First-principles data

r²SCAN+rVV10 gives the reaction N-H* + Mo(NMe2)4 → N-Mo(NMe2)3* + HNMe2 (Mo(NMe2)4 = tetrakis(dimethylamido)molybdenum) on a-Si$_{3}$N$_{4}$ surface bearing 4.3 NH$_{2}$ groups and 4.3 NH groups per nm² (slab cell with a surface area of 1.16 nm²) (remark: not checked against measurements; a structure isn't fully relaxed; its edge-sharing tetrahedra may be unusually reactive; one patch of a glass that a learned potential made; the gaseous product is hardly bound there; the slab has a lower form) a final-state energy with products adsorbed, relative to reactants at infinite separation of -0.35 eV.
ωB97M-V//ωB97X-D3(BJ) predicts that gaseous TeCl(NEtMe) (name: chloro(ethylmethylamido)tellurium) has a Te 5p character of the added electron's orbital in the geometry-optimised anion of 68 %, a N 2p character of the added electron's orbital in the geometry-optimised anion of 18 %, a Cl 3p character of the added electron's orbital in the geometry-optimised anion of 9 % and an RMS radius of the excess-electron orbital in the relaxed anion of 2.0 angstrom.
r²SCAN gives the asymmetric Σ9 (5 5 11)/(1 1 13) grain boundary with tilt axis [1$\bar{1}$0] in face-centered cubic rhodium (remark: not checked against measurements) a work of cohesion of the perfect crystal across the grain-boundary planes of 5.35 J/m².
PBEsol ΔSCF on r²SCAN+rVV10 geometries gives a C atom (in C2H6In; bonded to 3 H and In; one of 2 alike) of reacted InMe3 (split into C2H6In (on Ge and O) and CH3 (on Si)) on Si$_{0.5}$Ge$_{0.5}$(100) with every Si–Ge dimer saturated by OH (on Si) and H (on Ge), adjacent dimers in a row oppositely oriented (areal coverage of 0.82 per square nanometer) (remark: not checked against measurements; one random arrangement of the alloy; other products may be lower) a C 1s core-level shift (CLS) referenced to C with 3 H and one In as bonded neighbors in the free TMIn molecule of -1.47 eV.
harmonic transition-state theory on optB88-vdW//rev-vdW-DF2 predicts that the reaction CH3C(CH2)CC(CH2)CH3* → CH3C(CH)CC(CH2)CH3* + H* on Ru(10-11) (remark: the same calculation in rev-vdW-DF2 missed its lab check on barriers) has a 200 °C forward rate constant, log10(k/s⁻¹) of 11.3, a 300 °C forward rate constant, log10(k/s⁻¹) of 11.7, a 400 °C forward rate constant, log10(k/s⁻¹) of 11.9 and a lg(k$_{rev}$/s⁻¹) at 300 °C, site-normalised, unit coverages of 8.0.
GGA-PBEsol predicts that Ag at the Σ13 (431)[$\bar{1}$11] STGB in bcc Mo (Γ = 1/1.01 atoms/nm²) (remark: only its sign in r2SCAN was checked against measurements) has a Rice-Wang ΔW$_{sep}$ per solute, most favorable free-surface site on either side of the fracture (< 0 embrittling) of -1.48 eV.
r²SCAN+rVV10 gives Mo ad-cluster of 6 atoms on Cu(100) (remark: this method missed its lab check; reactions weren't searched for, so a lower one may exist) a relative energy of the surface-bond-cleaving geometry versus the lowest-lying intact geometry of -0.03 eV.
transition-state theory on ωB97M-V//r²SCAN+rVV10 predicts that tetrakis(ethylmethylamido)hafnium adsorbed on a full inhibitor layer of trimethoxy(propyl)silane (bound by Si(nPr)(OMe)3 + H* → SiC5H13O2* + CH4O; 2.8 per nm²), less one molecule per cell, on a-SiO$_{2}$ with an OH site density of 4.1 sites/nm² (A = 1.45 nm², P = 10 Pa) (remark: not checked against measurements; crowded by its periodic images; one patch of a glass that a learned potential made; the slab has a lower form; with estimated vibrations) has a lg θ$_{eq}$ for molecular adsorption at 250 °C, with no reactions considered of -4.5.
RPBE//rev-vdW-DF2 predicts that SiH2 adsorbed on Co/Si-terminated CoSi(100) precovered with 12.8 Si per nm² (1.17 nm² cell) (remark: the same calculation in rev-vdW-DF2 missed its lab check on clean surfaces) has a ΔE$_{form}$ (ref. SiH$_{4}$(g) and H$_{2}$(g)) of -0.05 eV and a shift in adsorption energy vs. the clean surface (positive if weaker) of 0.43 eV.
binary-encounter-Bethe (BEB) theory on Hartree-Fock orbitals with an ωB97M-V threshold gives gaseous ZnMe(SiMe3) (name: methyl(trimethylsilyl)zinc) (remark: not checked against measurements) a maximum total EI cross section of 18.4 Å² and an electron energy at which the ionization cross section peaks of 70 eV.
transition-state theory on rev-vdW-DF2//r²SCAN+rVV10 predicts that tetrakis(tert-butoxo)hafnium adsorbed on a full inhibitor layer of bis(dimethylamino)dimethylsilane (bound by SiMe2(NMe2)2 + H* → SiC4H12N* + C2H7N; 1.7 per nm²), less one molecule per cell, on a-HfO$_{2}$ with an OH site density of 6.7 sites/nm² (A = 1.19 nm², P = 10 Pa) (remark: not checked against measurements; crowded by its periodic images; one patch of a glass that a learned potential made; with estimated vibrations) has a lg θ$_{eq}$ for molecular adsorption at 250 °C, with no reactions considered of -6.7.
r²SCAN + dilute-defect thermodynamics gives Si vacancy in HfSi in Pnma (remark: not checked against measurements) a low-T effective defect formation energy, E$_{f}$^eff, for the on-stoichiometry crystal of 2.21 eV.
HISS gives an O vacancy near the interface of SiO$_{2}$-on-Si(001) (structure model 2) (5.0 Å into the amorphous SiO2 from interface 1, total charge 0, reaction: Si-Si + H2O → Si-OH + H-Si) (remark: one path at one site in one model; may include a change elsewhere in the stack; not checked against measurements) an energy barrier from the initial state to the transition state of 1.38 eV, an energy of the transition state relative to the final state of 3.38 eV and an energy of the final state relative to the initial state of -1.99 eV.
RPBE//rev-vdW-DF2 predicts that H atom transfer from adsorbed SiH$_{2}$Cl$_{2}$ to the Si-terminated (112) surface of tetragonal WSi$_{2}$, leaving SiHCl$_{2}$* (remark: not checked against measurements) has a ΔE$_{r}$ (each adsorbed species calculated separately) of -1.22 eV.
r²SCAN predicts that a Zn atom (bonded to 5 O at 1.98 to 2.20 Å) in amorphous multicomponent oxide with In, Ga and Zn cations in a mole ratio of 2:1:1 (sample 4, generated by quenching, no defect introduced) (remark: such values missed their lab check; a learned potential made the glass) has a zinc-67 quadrupolar coupling C_Q of -19.3 MHz and a η (EFG) of 0.89.
r²SCAN gives substitutional Mg on the Zn site (Mg$_\text{Zn}$) in wurtzite ZnO in P6$_{3}$mc, No. 186 (energetically preferred configuration in each charge state) (remark: not checked against measurements) a lowest eigenvalue of the elastic dipole tensor in charge state 0 (positive for lattice expansion) of -0.3 eV, a median of the three elastic dipole tensor eigenvalues for the defect with charge 0 (positive when the crystal tends to expand) of 0.1 eV and a P$_{1}$ in the 0 charge state (elastic dipole principal values ordered P$_{1}$ ≥ P$_{2}$ ≥ P$_{3}$, positive for dilatation of the crystal) of 0.1 eV.
r²SCAN gives wurtzite Al$_{0.75}$Sc$_{0.25}$N alloyed with Gd at 12.5% of the cation sites (unstressed, one Al$_{30}$Sc$_{12}$Gd$_{6}$N$_{48}$ SQS, uniform polarity inversion across the flat-layer hexagonal state) (remark: not checked against measurements) a ferroelectric switching barrier of 145.2 meV per formula unit and an energy difference between the reversed and initial states at fixed dopant positions of 9.8 meV per formula unit.
r²SCAN+rVV10 with PBEsol's Born charges and ε∞ gives TiO$_{2}$ (anatase, 8 f.u.) with Al on 2 of the Ti sites and F on 2 of the O sites (minimum-energy configuration among those examined, no residual stress, sp. gr. P2221, anatase parent-cell axes (a ≤ b), monodomain at constant strain and 0 K) (remark: this method missed its lab check) an average static dielectric constant of 29.3, a static dielectric tensor component ε$_{aa}$ of 36.8, a static relative permittivity along the b axis of 36.8 and a static ε$_{r}$ along c of 14.3.
GGA-PBEsol gives wurtzite AlN alloyed with Er at 33.3% of the cation sites (unstressed, one Al$_{32}$Er$_{16}$N$_{48}$ SQS, uniform polarity inversion across the flat-layer hexagonal state) (remark: not checked against measurements) a ferroelectric switching barrier of 162.7 meV per formula unit, an energy difference between the reversed and initial states at fixed dopant positions of 1.8 meV per formula unit and a P$_{sp}$ (half the switching charge along c) of 106.3 μC/cm2.
ωB97M-V//ωB97X-D3(BJ) gives electron ionization of gaseous Pt(CO)$_{2}$(NH$_{3}$) with neutral loss of Pt(CO)$_{2}$ to leave NH$_{3}$⁺ and 2 free electrons (remark: not checked against measurements) a thermodynamic threshold (T = 0 K) of 10.57 eV.
ωB97X-D3(BJ) predicts that gaseous IrI(CO)3⁺ (doublet, cation of: tricarbonyliodoiridium) has a min. Hirshfeld spin on one CO ligand of 0.00 and a max. Hirshfeld spin population per carbonyl ligand of 0.04.
LAK ΔSCF on r²SCAN geometries gives an O atom (of a hydroxyl; neighbours Ga at 1.86 Å (which has 5 O), In at 2.17 Å (6 O); H at 1.035 Å; 1.03 Å from the defect) at interstitial H (charge +1; as a hydroxyl; nearest metals Ga at 2.3 Å, Zn at 2.6 Å, In at 2.8 Å, In at 2.9 Å and In at 3.0 Å) in a-InGaZnO$_{4}$ (remark: a learned potential made the glass; includes a lasting rearrangement of the glass; without the cell's charged background, about 0.2 eV higher per unit of positive charge) an O 1s core-level shift (CLS) from the mean O binding energy in the pristine film of 0.70 eV.
HSE06 on r²SCAN+rVV10 geometries gives B3-type AlN with cation-site occupancies of 33.3% Zn and 16.7% V (fully relaxed Al$_{24}$Zn$_{16}$V$_{8}$N$_{48}$ supercell, one special quasi-random structure) (remark: not checked against measurements) a ΔE$_{v}$ relative to wurtzite (anion alignment) of -0.13 eV and a CBM offset from the wurtzite phase with alignment at the anions of -0.29 eV.
r²SCAN ΔSCF on HSE06 geometries predicts that an O atom (bonded to 2 Si at 1.64 to 1.68 Å with an angle of 143°; 5.7 Å from the defect's centre; 0.1 Å into the Si0.75Ge0.25 from the Si0.75Ge0.25/SiO2 interface at the channel's upper face) at interstitial H (charge -1; 1.4 Å into the amorphous SiO2 from the Si0.75Ge0.25/SiO2 interface at the channel's upper face) in a stack of HfO$_{2}$/SiO$_{2}$ on strained Si$_{0.75}$Ge$_{0.25}$(001) lattice-matched in plane to Si (remark: atoms' shifts narrowly missed their lab check; one small model of the interface; the alloy is an ordered stand-in; includes this model's interface dipole) has an O 1s CLS vs. the average BE in the interior of the defect-free a-SiO$_{2}$ layer atop the channel of -1.36 eV.